1. Mg26FeO27 (Fm-3m): r2SCAN (remark: the magnetic order is undecided) net moment 0.1 μB/atom
2. Zn16AsS15 (I-43m): r2SCAN net moment 0.0 μB/atom
3. rock-salt CaS (Fm-3m): r2SCAN net moment 0.0 μB/atom
4. cristobalite-type BPO4: r2SCAN net moment 0.0 μB/atom
5. LiSc2Re (Fm-3m): r2SCAN net moment 0.0 μB/atom
6. ThMg2Sn2 (P4/mmm): r2SCAN net moment 0.0 μB/atom
7. CaRhSn2 (Cmcm): r2SCAN+rVV10 net moment 0.0 μB/atom